OH-terminated α-cristobalite SiO2(101), 4.9 single SiOH/nm², reaction O-Hf(MeCp)2(OMe)* + H2S → O-Hf(MeCp)2(SH)* + MeOH (co-reactant's ligand exchange; following O-H* + Hf(MeCp)2Me(OMe) → O-Hf(MeCp)2(OMe)* + CH4; the grafted Hf is bonded to one O of the surface), 1.63 nm² supercell by rev-vdW-DF2//r2SCAN+rVV10 (remark: not checked against measurements) => adsorption energy before reaction (negative if bound) -0.43 eV, E_rxn (separated products vs. separated reactants) 0.20 eV, reaction energy from separated reactants to separated products, best site found 0.14 eV, reaction energy to the adsorbed product state, referenced to the separated reactants, before desorption -0.37 eV, E_des (product) 0.57 eV
H-Si(110) surface with each top Si atom singly terminated, etch step (*Si)(*SiH)2Si(OH) + HF(g) → (*Si)(*SiH)SiF(OH) + *SiH2 (HF breaking the Si-Si chain bond), cell area 1.25 nm² by HSE06-D3(BJ)//r2SCAN+rVV10 with a ωB97M-V cluster correction (remark: not checked against measurements) => reactant adsorption energy (negative if bound) -0.42 eV, E(product) − E(separated reactants) -0.32 eV
(0001) surface of β-Si3N4 terminated by NH2 (6.0 nm⁻²) and NH (6.0 nm⁻²), etch step (*N)2(*NH)SiH + HF(g) → (*N)2SiHF···*NH2 (HF adding across the Si-N back bond (to *NH)), cell area 1.50 nm² by rev-vdW-DF2//r2SCAN+rVV10 (remark: not checked against measurements) => reactant adsorption energy (negative if bound) -0.71 eV, E(product) − E(separated reactants) 0.04 eV, ΔE_rxn (separated reactants → product, best site found) -0.04 eV
(2×1) phase of H-covered Si(001), reaction AsH3(g) + H* → AsH2* + H2(g) (exchange with a surface group; the two bonds swap partners) at a surface Ge atom next to Si, 2.36 nm² supercell by rev-vdW-DF2//r2SCAN+rVV10 (remark: not checked against measurements) => adsorption energy before reaction (negative if bound) -0.18 eV, E_rxn (separated products vs. separated reactants) -0.54 eV, reaction energy to the adsorbed product state, referenced to the separated reactants, before desorption -0.58 eV, E_des (product) 0.04 eV